K2N3I (P4/mbm) | HSE06 | calculated least direct gap 5.28 eV | calculated band gap with spin-orbit coupling 4.94 eV | calculated least direct gap with spin-orbit coupling 4.94 eV
GaSbO3 (Pcca) | r²SCAN | quadrupole coupling size (Sb) 459 MHz | highest NQR line (Sb) 135 MHz